Computed values

PBEsol+U predicts that Cd substituting for Si (6-fold site) in BaSi4O9 (space group P-6c2) (1 in 8) has a net magnetic moment of the simulation cell (spin only) of 2 Bohr magnetons and a largest local spin magnetic moment μ_spin of 0.226 Bohr magnetons.
r²SCAN gives Hf6NbC7 (space group R-3m) a lattice parameter along the a axis of 3.263 Å and a lattice parameter c of 55.98 Å.
HSE06 predicts that bismuth replacing nickel in delta-Ni2Al3 (space group No. 164) (1 of 12 replaced) has a substitution energy of 4.3 eV.
HSE06 gives Al5GaP5As (space group No. 156) a calculated widest band gap in the vicinity of the Fermi level of 1.985 eV and a calculated HOMO-LUMO gap of 1.985 eV.
HSE06 predicts that the (110) face of GaZnScCa (space group No. 216) (film thickness 4.9 Å) has a calculated VBM–CBM gap of 0.0 eV.
r²SCAN gives BiMg2Sr4P3 (space group No. 8) a B0 of 43 GPa.
r²SCAN predicts that gallium replacing silicon (site 3 of 6) in PtSi3P2 (space group No. 1) (1 of 24 replaced) has a lattice parameter along the a axis of 4.874 Å, a cell parameter along the b axis of 5.514 Å, a lattice parameter c of 8.115 Å, a ⟨d⟩ from the doped site to its 4 NNs of 2.387 Å and a change in cell volume per atom of 0.357 %.
LDA gives the (11-20) surface of BaSrPtZn (space group R3m) (8.9 Å film) a WF of 2.9 eV.
HSE06 predicts that V3W3Mo (space group P-1) has a calculated VBM–CBM gap of 0.0 eV.
HSE06 gives the (110) face of AlNiCoNb (space group No. 216) (film thickness 8.3 Å) a calculated VBM–CBM gap of 0.0 eV.
r²SCAN+SOC predicts that BaAgCuS2 (space group Cmme) has a formation energy from the elements of -1.1 eV/atom.
r²SCAN+rVV10 predicts that lithium replacing gold in AuCo2Sc5 (space group No. 69) (1 of 4 replaced) has a DOS within ~0.4 eV of EF of 0.946 states/eV per atom.
r²SCAN predicts that a neutral vacancy on the magnesium sublattice (site 2 of 3) in Ga3Zr2Mg3 (space group No. 47) (cell size N_atoms = 32) has a mean radial displacement of the defect's first coordination shell (positive outward) of -0.062 Å and a largest displacement magnitude among host-lattice atoms of 0.095 Å.
PET-OMAD-S (machine-learned potential) predicts that AlGa2Ru3 (space group No. 65) has a min. optical phonon freq. at Γ (imag. as negative) of 83.93 1/cm.
PBEsol+DMFT predicts that InNi6Sb (space group No. 123) has a largest long-lived d-shell local moment in the paramagnetic state of 0.142 Bohr magnetons and an instantaneous d-shell moment (maximum over sites) of 0.999 Bohr magnetons.
HSE06 predicts that Al5RhY (space group No. 123) has a formation energy from the elements of -0.7 eV/atom.